First-principles data

PET-OMat-S (machine-learned potential) run on IrNiSi in No. 216 finished: volume = 13.8 Å3/atom
BEEF-vdW run on Sc4PtIn3(110) slab in No. 123, 6.8 Å film finished: work function φ = 3.99 eV
rev-vdW-DF2 run on Os2O2BrCl3 in No. 5 finished: ΔE_mix vs. Immm OsOCl2 and Immm OsOBr2 = 2.210 meV/atom
r²SCAN run on Zr3InC in No. 12, neutral V_Zr defect (15-fold site), 30-atom cell finished: D(E) averaged from about 0.4 eV below to about 0.4 eV above EF = 0.607 states/eV per atom